Simulation summary

PW6B95-D3(BJ)//ωB97X-D3(BJ) run on gaseous Ru(CO)3 finished: singlet–triplet energy difference (triplet minus singlet) = 34.9 kJ mol⁻¹